[PBEsol] ordered W0.75Mo0.25STe, ultrathin sheet: electron affinity = 3.71 eV
[LDA] ordered K0.5Na0.5CuTe(11-20) surface in P-3m1, d_slab = 6.6 Å: electron affinity = 3.11 eV
[r2SCAN+D3(BJ)-ATM] NbS2Br2, sheet: electron affinity = 3.99 eV
[r2SCAN] I1 O1 Sc1, Br_I center (2-fold site) in a sheet, 25% Br doping (remark: doubtful): electron affinity = 3.84 eV
[r2SCAN] Ca2SF2, (11-20) film, about 10 Å thick (on the ordered crystal's own axes), with Sr for the outermost Ca: electron affinity = 0.92 eV
[LDA] ordered HfS1.5Se0.5 in P-3m1, ultrathin sheet, 2L: electron affinity = 5.61 eV
[r2SCAN] Se1 Te1 Zr1 in P2_1/m, ultrathin sheet, 1-layer-thick film: electron affinity = 5.01 eV
[r2SCAN+D3(BJ)] Sb1 Se2 in C2/m, ultrathin sheet, 1-layer-thick film: electron affinity = 3.89 eV
[r2SCAN] Ca1 Cu4 P2(001) surface in P4_2/mnm, d_slab = 3.7 Å: electron affinity = 3.45 eV
[HSE06] As2 O6 Ra1(10-11) surface in P-31m, d_slab = 13.9 Å: electron affinity = 2.70 eV
[r2SCAN+rVV10] F1 Mn1 O3 Sr2(100) surface in P4/nmm, d_slab = 3.8 Å (remark: not the ground state): electron affinity = 3.41 eV
[PBEsol] ordered In0.5Ga1.5NAs(11-20) surface in R3m, d_slab = 9.1 Å: electron affinity = 4.46 eV
[HISS+SOC] ordered Sc2CS0.5Se0.5(11-20) surface in P-6m2, d_slab = 5.2 Å (remark: doubtful: this k-mesh is coarse for a metal): electron affinity = 3.12 eV
[TASK] SrTeO4 in Pbcn, (100) surface, 8.4 Å film: electron affinity = 3.89 eV
[rev-vdW-DF2] 1T-SnSSe, ultrathin sheet, 1-layer-thick film (remark: doubtful): electron affinity = 5.63 eV
[rVV10+U] I3 Pu1 in Cmcm, ultrathin sheet, 1-layer-thick film: electron affinity = 4.55 eV
[PBEsol] Ag1 Cl1(110) surface in P4_2/mnm, d_slab = 22.5 Å (remark: doubtful: the cells may differ in a second way, such as a distortion that only some of them made, so their differences needn't come from the stated change): electron affinity = 4.89 eV; vs experiment: Ag1 Cl1 (Fm-3m): electron affinity 3 eV
[r2SCAN] Ca1 K2 S4 Sn2(100) surface in C2/m, d_slab = 19.5 Å: electron affinity = 2.83 eV
[vdW-DF3-opt2] GaAl4AsSb4 in R3m, (11-20) surface, 8.6 Å film: electron affinity = 4.23 eV
[HSE06] P2 Pd1 Rb2(100) surface in Cmcm, d_slab = 13.0 Å: electron affinity = 1.75 eV
[HISS] F6 Ge1 Sr1(110) surface in Fm-3m, d_slab = 14.9 Å: electron affinity = 2.33 eV
[LDA] H1 Na2 P1 Zn1(100) surface in P2_1/m, d_slab = 17.9 Å: electron affinity = 0.72 eV
[HSEsol] ordered In0.4Al0.6P(11-20) surface in R3m, d_slab = 6.0 Å: electron affinity = 4.75 eV
[r2SCAN+rVV10] 2H-CdI2 in P-3m1, sheet, 1 layer: electron affinity = 3.75 eV